CH3-terminated amorphous SiO2 (4.1 Si-CH3 nm⁻²), C atom (in C4H8O; bonded to H, O and C, and to C of the surface) of reacted butanal (turned into C5H11O (with CH3 from the slab, on Si)), areal coverage of 0.69 per square nanometer / HSE06 ΔSCF on r2SCAN+rVV10 geometries (remark: not checked against measurements; one small patch, and a learned potential made the glass; other products may be lower) / core-level C 1s binding-energy shift (relative to C bonded to H, O and C in gaseous butanal): -2.69 eV
capture of a free electron by vapor-phase MoCl(OH) with dissociation to MoCl⁻ + OH / B2GP-PLYP-D3(BJ)//ωB97X-D3(BJ) (remark: not checked against measurements; a ground state's spin is unsure) / 0 K thermochemical limit for the reaction: 3.01 eV
non-crystalline InGaZnO4, In atom (bonded to 6 O; 3.53 Å from the defect) at interstitial H (charge -1; as a hydroxyl; nearest metals Ga at 2.2 Å, Ga at 2.5 Å, Ga at 2.7 Å, Zn at 2.8 Å and In at 3.0 Å) / HSE06 on r2SCAN geometries (remark: such values missed their lab check, which had only other elements; a learned potential made the glass; metals trap two of the electrons, and in HSE06 such forms are almost never as stable as charge +1; includes a lasting rearrangement of the glass) / QCC C_Q for In-115: -142 MHz
reaction SeHCl(g) + e⁻ → SeH(g) + Cl⁻(g) / ωB97M-V//ωB97X-D3(BJ) (remark: not checked against measurements) / 0 K thermochemical limit for the reaction: -1.09 eV
WCl5 on unpassivated, bare Co(0001), 1.19 intact molecules per nm² / r2SCAN+rVV10 / net charge of the adsorbed species by Bader partitioning: -1.14 e / change in work function on adsorption (ΔΦ): 0.35 eV / absolute value of the Hirshfeld magnetic moment on the adsorbate: 1.55 μB
surface step NH3* + O* → NH2* + OH* on an Ir(111) slab carrying 7.8 preadsorbed O atoms per nm², cell cross-section 1.03 nm^2 / RPBE//rev-vdW-DF2 (remark: not checked against measurements) / reaction energy E_rxn, non-interacting separate adsorbates: 0.68 eV
diamond cubic Si, Cr(Si), under the most favourable growth conditions for the dopant, Δμ_Cr = -0.79 eV and Δμ_Si = 0 eV relative to the elemental phases / r2SCAN with HSE06 band edges (remark: the defect may not keep this charge in a larger cell; not checked against measurements) / defect formation energy of the +1 charge state for E_F at the valence band edge: 3.31 eV / defect formation energy of the -2 charge state for E_F at the valence band edge: 5.88 eV
gaseous IrH(CO)2, name: dicarbonylhydridoiridium / binary-encounter-Bethe (BEB) theory on Hartree-Fock orbitals with an ωB97M-V threshold (remark: not checked against measurements; Hartree-Fock's electronic state may differ from DFT's) / total electron-impact ionization cross section Q_ion(70 eV): 11.7 Å² / total electron-impact ionization cross section Q_ion(100 eV): 11.7 Å² / total electron-impact ionization cross section Q_ion(200 eV): 9.71 Å² / total electron-impact ionization cross section Q_ion(500 eV): 5.94 Å² / total electron-impact ionization cross section Q_ion(1000 eV): 3.66 Å²
gaseous Mo(CO)4(OH2)⁺, doublet, cation of: aquatetracarbonylmolybdenum / ωB97X-D3(BJ) / smallest molybdenum–carbon internuclear separation (central atom to ligand): 2.004 angstrom / longest Mo(center)–C(ligand) distance: 2.074 angstrom / center–ligand internuclear distance R(Mo–O): 2.197 angstrom / min ∠C-Mo-C: 86 deg / widest C–Mo–C angle: 179 deg / θ_min(C–Mo–O): 91 deg
bond scission of adsorbed SiHF2 that gives SiHF* and F* on rhodium (211) / harmonic transition-state theory on r2SCAN+rVV10//rev-vdW-DF2 (remark: the same calculation in rev-vdW-DF2 missed its lab check on barriers; only an estimate, as no saddle converged; the slab's lower magnetic state isn't used; further bonds break past the saddle) / log10 of the forward rate coefficient in s⁻¹ at 200 °C: 5.6 / log10 of the forward rate coefficient in s⁻¹ at 300 °C: 6.8 / log10 of the forward rate coefficient in s⁻¹ at 400 °C: 7.7 / log10 of the reverse rate constant in s⁻¹ at 300 °C, per site at unit coverages: 4.2
aqueous-phase Si–C bond cleavage by H2O in Si(OH)3-CH2CH2SiH3 (SiC or SiCO cluster model), direct reaction in pure water with 3 more waters included explicitly, no intermediate adduct / LC-ωPBE-D3(BJ)/SMD//B3LYP-D4 (remark: this method missed its lab check; the change with temperature is unreliable) / decadic logarithm of the Eyring–Polanyi rate per bond in s⁻¹ at 80 °C in neat water: -18.6 / decadic logarithm of the Eyring–Polanyi rate per bond in s⁻¹ at 160 °C in neat water: -14.5
FeSi-type RuSi (P213), interstitial Fe / DD-RSH-CAM (remark: a lower state may be missing; this method missed its lab check) / highest stable charge state: 1 e / lowest value of q among the stable charge states: -1 e
CoCp(CO)2 adsorbed on amorphous Al2O3 with 7.2 OH per nm², coverage 0.90 per nm², intact / r2SCAN+rVV10 (remark: one small patch, and a learned potential made the glass; the surface is metastable, as it has a lower form) / surface distortion energy: 0.16 eV / ΔE_def of the adsorbate: 0.02 eV / interaction energy of the strained adsorbate and surface in the distortion/interaction analysis: -1.08 eV / nonlocal dispersion contribution to the adsorption energy: -0.42 eV
IrSi (Pnma, No. 62), free-standing (100) slab, 1.11 nm thick,, 12 atomic planes, Si termination top and bottom, bulk-truncated d_12(Si–Ir) = 1.00 Å, 300 K, I ∥ [010] / DFT (r2SCAN) (remark: not checked against measurements) / ballistic Landauer conductance per width: 8.51 G₀/nm / area-specific ballistic conductance G_bal/A: 0.594 ×10¹⁵ S/m² / Sharvin conductance per unit area relative to the bulk value: 0.873 / conductivity relative to bulk at the same constant relaxation time: 0.627
polar orthorhombic ZrO2 (space group 29) with cation-site Sc at 6.25% and compensating O vacancies on 1.56% of the O sublattice, (111) growth plane, +3% biaxial strain, disorder represented by a single quasi-random Zr30Sc2O63 supercell / HSE06 on r2SCAN+rVV10 geometries (remark: not checked against measurements; the polar phase is strongly distorted) / calculated band gap (counting any defect levels): 5.07 eV
amorphous Si3N4 with 4.3 NH2 and 4.3 NH per nm², etch step (*N)SiF3 + HF(g) + HF(g) → *NH + HF(g) + SiF4(g) (HF breaking the last Si-N back bond, with a second HF as the proton's relay; once the site has reacted with 2 HF), starting geometry around one Si atom: Si-F bonds of 1.58, 1.58 and 1.58 Å, Si-N bond of 1.67 Å, in a cell of 1.16 nm² / r2SCAN+rVV10 (remark: its edge-sharing tetrahedra may be unusually reactive; one patch of a glass that a learned potential made; one site of one small amorphous model; the surface is metastable, as it has a lower form) / length of the newly formed N-H bond in the product: 1.01 angstrom